amorphous InGaZnO4 (cooled at 3 K/ps), H atom (neighbours Zn at 1.60 Å (which has 3 O), In at 1.96 Å (4 O); nearest O at 2.30 and 2.53 Å) at an O vacancy holding one H (charge -1; as H on metal; the missing O was bonded to 2 In and 1 Zn; nearest metals In at 1.8 Å, In at 1.8 Å, Zn at 2.0 Å, Ga at 3.0 Å and Ga at 3.4 Å) / LAK on r²SCAN geometries (remark: such values missed their lab check, which had only other elements; a learned potential made the glass; metals trap two of the electrons, and in HSE06 such forms are almost never as stable as charge +1) / quadrupole coupling C_Q of ²H 0.067 MHz / field-gradient asymmetry η 0.33